Formula  Symmetry  Case  Method  Remark  Result
amorphous HfO2  -  one Ar atom, at one cell's lowest site, centred 2.48 Å from the nearest atom of the undisturbed glass, closest contact Ar to O 2.66 Å, at rest  r²SCAN+rVV10  a learned potential made the glass  harmonic wavenumber ν̃ of the highest-frequency guest mode in a rigid glass matrix 230 1/cm; ω_harm of the guest (2nd highest mode, fixed host) 170 1/cm; 3rd highest harmonic normal-mode frequency of the gas species with the glass network fixed 120 1/cm
Al  Fm-3m  under a constant hydrostatic pressure of 8 GPa, in shear on (111) along [11-2], other stresses relaxed, stress and strain counted from the hydrostatic state  r2SCAN  past the first instability in r2SCAN  lowest Christoffel eigenvalue ρv² over all propagation directions at 17.5% shear strain 4.5 GPa
amorphous SiO2 film surface with an areal OH density of 4.1/nm²  -  reaction Ru(tmm)(CO)3 → Ru(tmm)(CO)2* + CO (Ru(tmm)(CO)3 = tricarbonyl(trimethylenemethane)ruthenium) at a full inhibitor layer of trimethoxy(propyl)silane (bound by Si(nPr)(OMe)3 + H* → SiC5H13O2* + CH4O; 2.8 per nm²), 1.45 nm² cell, gas at 10 Pa  transition-state theory on optB88-vdW//r²SCAN+rVV10  not checked against measurements; a structure isn't fully relaxed; from a constrained structure, not a true saddle; one patch of a glass that a learned potential made; the slab has a lower form; with estimated vibrations  log10[k(250 °C)/s⁻¹] for the adsorbed precursor state reacting -50.1
H-terminated Ge(001)-(2×1)  -  band of the bend of H bonded to two Ge (mixed with the bend of GeH bonded to two Ge; the higher in wavenumber of 2 such; one mode per cell) at the reacting site after the step H* + H* → H2(g) (with both atoms from the first of two neighbouring top atoms that aren't dimerised (GeH-H and GeH-H); each site atom also has an outer H), 2.6 nm² cell  r²SCAN+rVV10  the product may have lower forms  harmonic normal-mode frequency 737 1/cm; harmonic frequency ω of the deuterated analog (D for H) 527 1/cm
CuAl2  I4/mcm  (111) surface, outer planes as cut: Al/Cu2/Al/Al2 at depths of 0.0/0.2/0.4/1.0 Å, axes: 6.0 × 6.0 × 4.9 Å  r²SCAN+rVV10//rev-vdW-DF2  not checked against measurements; in this method the crystal is unstable against its neighbouring phases  specific surface energy (at mid-range chemical potentials) 1.51 J m⁻²
β-Ga2O3  C2/m  C on O's site next to interstitial H, charge -1, at a 3-fold site of O, Cs symmetry, local vibrational mode: the 2nd highest of 4, a bend or wag of H across its bond to C  r2SCAN  -  mode frequency (harmonic) 941 1/cm; harmonic frequency with ¹³C substituted for ¹²C at the defect C atom 928 1/cm
(100) surface of rutile (P42/mnm) TiO2  -  with water at a chemical potential of -1.0 eV from a free molecule's energy at 0 K, lowest termination found  r²SCAN+rVV10  not checked against measurements  water coverage 5.5 H2O per nm²
α-Al2O3  -  O_{i}, charge -1, spin 1/2, about C2 symmetry, nucleus: Al with 6 O at 1.86 to 2.03 Å, 2.48 Å from the atom with the most spin, mean of 2 alike  PBEsol on HSE06 geometries  this charge is never the stable one  e²qQ/h of ²⁷Al 5.22 MHz; spin density integrated over the atom's Voronoi cell 0.003 electrons